Task: estimate the HSE06 with spin–orbit coupling result for Al0.75Ga0.25P/GaP on AlP(001).
Answer: barrier height for electrons going from Al0.75Ga0.25P to GaP 0.391 eV, barrier height for holes going from Al0.75Ga0.25P to GaP -0.473 eV, computed E_g(Al0.75Ga0.25P) 2.23 eV and computed E_g(GaP) 2.15 eV

Q: What does HSE06 with spin–orbit coupling give for Ge/Si0.25Ge0.6875Sn0.0625 on Si0.5Ge0.5(110)?
A: The barrier height for electrons going from Ge to Si0.25Ge0.6875Sn0.0625 is -0.0904 eV, the barrier height for holes going from Ge to Si0.25Ge0.6875Sn0.0625 is 0.0856 eV, the computed E_g(Ge) is 0.548 eV and the computed E_g(Si0.25Ge0.6875Sn0.0625) is 0.543 eV.

Q: What does HSE06 with spin–orbit coupling give for an AlGaN (12.5% Al)/GaN heterostructure, (0001) orientation, at the in-plane lattice constant of In0.1875Ga0.8125N?
A: The barrier height for electrons going from Al0.125Ga0.875N to GaN is -0.132 eV, the computed E_g(Al0.125Ga0.875N) is 3.14 eV and the computed E_g(GaN) is 2.93 eV.

Task: estimate the HSE06 with spin–orbit coupling result for a Ge/InGaAs (18.75% In) heterostructure, (110) orientation, at the in-plane lattice constant of Ge (remark: this method failed a lab check: barrier for electrons).
Answer: barrier height for electrons going from Ge to In0.1875Ga0.8125As -0.122 eV

Task: estimate the HSE06 with spin–orbit coupling result for a HgZnS (43.75% Hg)/Zn0.5Cd0.125Mg0.375S0.875Te0.125 heterostructure, (001) orientation, at the in-plane lattice constant of GaAs.
Answer: barrier height for electrons going from Hg0.4375Zn0.5625S to Zn0.5Cd0.125Mg0.375S0.875Te0.125 1.04 eV, barrier height for holes going from Hg0.4375Zn0.5625S to Zn0.5Cd0.125Mg0.375S0.875Te0.125 0.0280 eV, computed E_g(Hg0.4375Zn0.5625S) 1.71 eV and computed E_g(Zn0.5Cd0.125Mg0.375S0.875Te0.125) 2.78 eV

Q: What does HSE06 with spin–orbit coupling give for In0.3125Ga0.6875Sb/In0.625Al0.375Sb on InAs0.375Sb0.625(001) (remark: a layer has next to no gap)?
A: The barrier height for electrons going from In0.3125Ga0.6875Sb to In0.625Al0.375Sb is 0.504 eV, the barrier height for holes going from In0.3125Ga0.6875Sb to In0.625Al0.375Sb is 0.226 eV, the computed E_g(In0.3125Ga0.6875Sb) is 0.0412 eV and the computed E_g(In0.625Al0.375Sb) is 0.772 eV.

Task: estimate the HSE06 with spin–orbit coupling result for GaAs/Al0.5Ga0.5As on GaAs(001).
Answer: barrier height for electrons going from GaAs to Al0.5Ga0.5As 0.362 eV, barrier height for holes going from GaAs to Al0.5Ga0.5As 0.288 eV, computed E_g(GaAs) 1.30 eV and computed E_g(Al0.5Ga0.5As) 1.95 eV
As measured, the interface of GaAs with Al0.5Ga0.5As has a valence band offset of 0.21 eV (in size, optical).

Task: estimate the HSE06 with spin–orbit coupling result for a GaAs/SiGe (96.875% Ge) heterostructure, (110) orientation, at the in-plane lattice constant of GaAs (remark: this method failed a lab check: barrier for electrons).
Answer: barrier height for electrons going from GaAs to Si0.03125Ge0.96875 -0.0166 eV

Q: What does HSE06 with spin–orbit coupling give for an In0.1875Al0.125Ga0.6875As0.8125P0.1875/In0.125Ga0.875As0.8125P0.1875 heterostructure, (001) orientation, at the in-plane lattice constant of GaAs?
A: The barrier height for electrons going from In0.1875Al0.125Ga0.6875As0.8125P0.1875 to In0.125Ga0.875As0.8125P0.1875 is -0.0766 eV, the barrier height for holes going from In0.1875Al0.125Ga0.6875As0.8125P0.1875 to In0.125Ga0.875As0.8125P0.1875 is -0.0445 eV, the computed E_g(In0.1875Al0.125Ga0.6875As0.8125P0.1875) is 1.42 eV and the computed E_g(In0.125Ga0.875As0.8125P0.1875) is 1.30 eV.

Q: What does HSE06 with spin–orbit coupling give for In0.125Ga0.875As/AlAs on GaAs(001)?
A: The barrier height for electrons going from In0.125Ga0.875As to AlAs is 0.248 eV, the barrier height for holes going from In0.125Ga0.875As to AlAs is 0.634 eV, the computed E_g(In0.125Ga0.875As) is 1.09 eV and the computed E_g(AlAs) is 1.97 eV.

Task: estimate the HSE06 with spin–orbit coupling result for an InSb/InGaSb (87.5% In) heterostructure, (001) orientation, at the in-plane lattice constant of In0.8125Ga0.1875Sb.
Answer: barrier height for electrons going from InSb to In0.875Ga0.125Sb -0.0630 eV, barrier height for holes going from InSb to In0.875Ga0.125Sb 0.0208 eV, computed E_g(InSb) 0.0996 eV and computed E_g(In0.875Ga0.125Sb) 0.0574 eV

Task: estimate the HSE06 with spin–orbit coupling result for In0.125Al0.6875Ga0.1875P/Al0.875Ga0.125As0.75P0.25 on In0.25Ga0.75P(001).
Answer: barrier height for electrons going from In0.125Al0.6875Ga0.1875P to Al0.875Ga0.125As0.75P0.25 0.0767 eV, barrier height for holes going from In0.125Al0.6875Ga0.1875P to Al0.875Ga0.125As0.75P0.25 -0.317 eV, computed E_g(In0.125Al0.6875Ga0.1875P) 2.14 eV and computed E_g(Al0.875Ga0.125As0.75P0.25) 1.90 eV

Q: What does HSE06 with spin–orbit coupling give for In0.1875Al0.3125Ga0.5As/In0.5Al0.3125Ga0.1875As0.3125P0.6875 on InP(001)?
A: The barrier height for electrons going from In0.1875Al0.3125Ga0.5As to In0.5Al0.3125Ga0.1875As0.3125P0.6875 is 0.153 eV, the barrier height for holes going from In0.1875Al0.3125Ga0.5As to In0.5Al0.3125Ga0.1875As0.3125P0.6875 is 0.279 eV, the computed E_g(In0.1875Al0.3125Ga0.5As) is 1.14 eV and the computed E_g(In0.5Al0.3125Ga0.1875As0.3125P0.6875) is 1.58 eV.

Q: What does HSE06 with spin–orbit coupling give for a Ge/Si0.5Ge0.375Sn0.125 heterostructure, (001) orientation, at the in-plane lattice constant of Si0.1875Ge0.8125?
A: The barrier height for electrons going from Ge to Si0.5Ge0.375Sn0.125 is -0.125 eV, the barrier height for holes going from Ge to Si0.5Ge0.375Sn0.125 is 0.251 eV, the computed E_g(Ge) is 0.710 eV and the computed E_g(Si0.5Ge0.375Sn0.125) is 0.835 eV.

Task: estimate the HSE06 with spin–orbit coupling result for an InGaAs (93.75% In)/InGaSb (12.5% In) heterostructure, (110) orientation, at the in-plane lattice constant of GaSb.
Answer: barrier height for electrons going from In0.9375Ga0.0625As to In0.125Ga0.875Sb 0.891 eV, barrier height for holes going from In0.9375Ga0.0625As to In0.125Ga0.875Sb -0.635 eV, computed E_g(In0.9375Ga0.0625As) 0.214 eV and computed E_g(In0.125Ga0.875Sb) 0.470 eV

Q: What does HSE06 with spin–orbit coupling give for an In0.25Ga0.75As0.3125Sb0.6875/Al0.5625Ga0.4375As0.125Sb0.875 heterostructure, (001) orientation, at the in-plane lattice constant of InAs?
A: The barrier height for electrons going from In0.25Ga0.75As0.3125Sb0.6875 to Al0.5625Ga0.4375As0.125Sb0.875 is 0.746 eV, the barrier height for holes going from In0.25Ga0.75As0.3125Sb0.6875 to Al0.5625Ga0.4375As0.125Sb0.875 is 0.205 eV, the computed E_g(In0.25Ga0.75As0.3125Sb0.6875) is 0.336 eV and the computed E_g(Al0.5625Ga0.4375As0.125Sb0.875) is 1.29 eV.

Task: estimate the HSE06 with spin–orbit coupling result for an AlAs/AlAsSb (50% Sb) heterostructure, (001) orientation, at the in-plane lattice constant of AlAs0.75Sb0.25.
Answer: barrier height for electrons going from AlAs to AlAs0.5Sb0.5 0.188 eV, barrier height for holes going from AlAs to AlAs0.5Sb0.5 -0.563 eV, computed E_g(AlAs) 1.79 eV and computed E_g(AlAs0.5Sb0.5) 1.42 eV

Task: estimate the HSE06 with spin–orbit coupling result for an In0.125Al0.5625Ga0.3125P/AlAs heterostructure, (001) orientation, at the in-plane lattice constant of GaAs.
Answer: barrier height for electrons going from In0.125Al0.5625Ga0.3125P to AlAs 0.175 eV, barrier height for holes going from In0.125Al0.5625Ga0.3125P to AlAs -0.119 eV, computed E_g(In0.125Al0.5625Ga0.3125P) 1.92 eV and computed E_g(AlAs) 1.97 eV

Task: estimate the HSE06 with spin–orbit coupling result for a Zn0.125Cd0.1875Mg0.6875S/Hg0.0625Mg0.9375S0.625Se0.375 heterostructure, (001) orientation, at the in-plane lattice constant of Hg0.3125Mg0.6875S.
Answer: barrier height for electrons going from Zn0.125Cd0.1875Mg0.6875S to Hg0.0625Mg0.9375S0.625Se0.375 -0.0425 eV, barrier height for holes going from Zn0.125Cd0.1875Mg0.6875S to Hg0.0625Mg0.9375S0.625Se0.375 -0.261 eV, computed E_g(Zn0.125Cd0.1875Mg0.6875S) 3.68 eV and computed E_g(Hg0.0625Mg0.9375S0.625Se0.375) 3.37 eV

Task: estimate the HSE06 with spin–orbit coupling result for an InAlAs (12.5% In)/Al0.25Ga0.75As0.8125Sb0.1875 heterostructure, (001) orientation, at the in-plane lattice constant of In0.6875Ga0.3125P.
Answer: barrier height for electrons going from In0.125Al0.875As to Al0.25Ga0.75As0.8125Sb0.1875 -0.0651 eV, barrier height for holes going from In0.125Al0.875As to Al0.25Ga0.75As0.8125Sb0.1875 -0.545 eV, computed E_g(In0.125Al0.875As) 1.91 eV and computed E_g(Al0.25Ga0.75As0.8125Sb0.1875) 1.30 eV

Task: estimate the HSE06 with spin–orbit coupling result for an AlGaSb (93.75% Al)/InAs heterostructure, (001) orientation, at the in-plane lattice constant of InAs.
Answer: barrier height for electrons going from Al0.9375Ga0.0625Sb to InAs -1.35 eV, barrier height for holes going from Al0.9375Ga0.0625Sb to InAs 0.262 eV, computed E_g(Al0.9375Ga0.0625Sb) 1.39 eV and computed E_g(InAs) 0.300 eV

Q: What does HSE06 with spin–orbit coupling give for GaSb/InAs on In0.75Ga0.25As(001)?
A: The barrier height for electrons going from GaSb to InAs is -1.02 eV, the barrier height for holes going from GaSb to InAs is 0.647 eV, the computed E_g(GaSb) is 0.690 eV and the computed E_g(InAs) is 0.316 eV.
In the lab, the interface of GaSb with InAs shows a conduction band offset of 0.88 eV (in size) and a valence band offset of 0.51 eV (GaSb's edge is the higher, 300 K, from measured broken-gap overlap plus InAs gap).

Q: What does HSE06 with spin–orbit coupling give for a ZnCdSe (18.75% Zn)/InP heterostructure, (110) orientation, at the in-plane lattice constant of InP (remark: this method failed a lab check: barrier for electrons)?
A: The barrier height for electrons going from Zn0.1875Cd0.8125Se to InP is 0.212 eV.

Task: estimate the a dielectric-dependent hybrid with spin–orbit coupling result for an AgTa0.25Nb0.75O3/BiScO3 heterostructure, (001) orientation, at the in-plane lattice constant of BiScO3 (remark: this method failed a lab check: barrier for electrons).
Answer: barrier height for electrons going from AgTa0.25Nb0.75O3 to BiScO3 1.07 eV

Task: estimate the a dielectric-dependent hybrid with spin–orbit coupling result for LaScO3/BaZr0.5Sn0.5O3 on BaZr0.5Sn0.5O3(001) (remark: this method failed a lab check: barrier for electrons).
Answer: barrier height for electrons going from LaScO3 to BaZr0.5Sn0.5O3 0.0213 eV

Task: estimate the HSE06 with spin–orbit coupling result for a Si/SiGe (75% Ge) heterostructure, (001) orientation, at the in-plane lattice constant of Si.
Answer: barrier height for electrons going from Si to Si0.25Ge0.75 0.272 eV, barrier height for holes going from Si to Si0.25Ge0.75 -0.787 eV, computed E_g(Si) 1.12 eV and computed E_g(Si0.25Ge0.75) 0.608 eV

Task: estimate the HSE06 with spin–orbit coupling result for an InAs/InP heterostructure, (001) orientation, at the in-plane lattice constant of AlP0.25Sb0.75.
Answer: barrier height for electrons going from InAs to InP 0.478 eV, barrier height for holes going from InAs to InP 0.400 eV, computed E_g(InAs) 0.315 eV and computed E_g(InP) 1.19 eV
In experiments on the interface of InP with InAs, the conduction band offset is 0.5 eV (InP's edge is the higher).

Task: estimate the HSE06 with spin–orbit coupling result for an AlGaAs (81.25% Al)/Ge heterostructure, (110) orientation, at the in-plane lattice constant of Ge (remark: this method failed a lab check: barrier for electrons).
Answer: barrier height for electrons going from Al0.8125Ga0.1875As to Ge -0.112 eV

Q: What does HSE06 with spin–orbit coupling give for an AlSb/AlGaSb (18.75% Al) heterostructure, (001) orientation, at the in-plane lattice constant of GaSb?
A: The barrier height for electrons going from AlSb to Al0.1875Ga0.8125Sb is -0.292 eV, the barrier height for holes going from AlSb to Al0.1875Ga0.8125Sb is -0.364 eV, the computed E_g(AlSb) is 1.46 eV and the computed E_g(Al0.1875Ga0.8125Sb) is 0.800 eV.

Q: What does HSE06 with spin–orbit coupling give for an In0.25Al0.1875Ga0.5625As/In0.5625Al0.4375As0.75P0.25 heterostructure, (001) orientation, at the in-plane lattice constant of GaAs?
A: The barrier height for electrons going from In0.25Al0.1875Ga0.5625As to In0.5625Al0.4375As0.75P0.25 is 0.144 eV, the barrier height for holes going from In0.25Al0.1875Ga0.5625As to In0.5625Al0.4375As0.75P0.25 is 0.185 eV, the computed E_g(In0.25Al0.1875Ga0.5625As) is 1.26 eV and the computed E_g(In0.5625Al0.4375As0.75P0.25) is 1.59 eV.

Task: estimate the HSE06 with spin–orbit coupling result for In0.625Ga0.375As/GaAs0.375Sb0.625 on InP(110).
Answer: barrier height for electrons going from In0.625Ga0.375As to GaAs0.375Sb0.625 0.568 eV, barrier height for holes going from In0.625Ga0.375As to GaAs0.375Sb0.625 -0.476 eV, computed E_g(In0.625Ga0.375As) 0.553 eV and computed E_g(GaAs0.375Sb0.625) 0.645 eV

Task: estimate the HSE06 with spin–orbit coupling result for AlSb/InAs0.625Sb0.375 on InAs0.625Sb0.375(001) (remark: a layer has next to no gap).
Answer: barrier height for electrons going from AlSb to InAs0.625Sb0.375 -1.26 eV, barrier height for holes going from AlSb to InAs0.625Sb0.375 -0.116 eV, computed E_g(AlSb) 1.39 eV and computed E_g(InAs0.625Sb0.375) 0.00490 eV